According to r2SCAN, Zr solute atom at an Ru lattice site near the I1 SF on (0001) of Ru (No. 194) (remark: this method missed its lab check) has a change in fault energy per 1% of sites, estimated for a dilute random solid solution of -17.3 mJ/m². At the r2SCAN level, La substituting for Cu at the (111) coherent twin boundary in Cu (No. 225) (remark: this method missed its lab check) shows a change in fault energy per 1% of sites, estimated for a dilute random solid solution of -2.8 mJ/m². At the r2SCAN level, S substituting for Rh at the (111) coherent twin boundary in Rh (No. 225) (remark: this method missed its lab check; a lower structure may be missing) shows a change in fault energy per 1% of sites, estimated for a dilute random solid solution of -5.2 mJ/m².